When ZnCd3S2Te2 (Cm) is calculated with PET-MAD-S 1.6+D3(BJ) (machine-learned potential), the lowest optical phonon at the zone centre (negative if imaginary) is 30.81 cm⁻¹.